wurtzite GaN (P63mc), Zn on Ga's site next to interstitial F, charge -1, Cs symmetry / PBEsol at r2SCAN's lattice / F-Zn bond distance at the defect site: 1.976 Å